Calculations on Ag$_2$PdLu [P4/mmm, #123] with PBEsol yield a formation energy per atom of -0.39 eV/atom.

With r²SCAN, we obtain for α-copper(I) gallium oxide a ρ$_{calc}$ of 6.30 g/cc and a crystal binding energy relative to isolated atoms of 4.61 eV/atom. As measured, it has a density of 6.034 g/cm³ (X-ray).

With DD-r2SCANH with spin-orbit coupling, we obtain for HfZrO$_4$ (hafnium zirconate) [P-4m2, #115] a calculated electronic band gap of 6.70 eV.

Calculations on MoSnO$_5$ [P-1, #2] with r²SCAN yield a formation energy per atom of -1.92 eV/atom.

Calculations on Ga$_2$BeO$_4$ [P2$_1$/m, #11] with HSE06 yield a calculated smallest direct gap of 4.84 eV.

With the study of a defect (r2SCAN+rVV10, against HSE06's band edges), we obtain for H at an interstitial site (H$_\text{i}$) in ErCsS$_2$ [R-3m, #166] a defect formation energy of interstitial hydrogen in the +1 charge state for E$_F$ at the top of the valence band of 0.07 eV and a defect formation energy E$_f$ (E$_F$ at midgap, most favorable chemical potentials) of 1.57 eV.

Calculations on U2Sb3As [P-4m2] with r²SCAN yield a formation energy per atom of -0.57 eV/atom.

Calculations on LaBiOS2 [P4/nmm] with r2SCAN+rVV10 yield a ρ$_{calc}$ of 6.26 g/cc, a decomposition energy ΔE$_d$ (compound minus competing phases) of -5 meV atom⁻¹ and a crystal binding energy relative to isolated atoms of 5.12 eV/atom.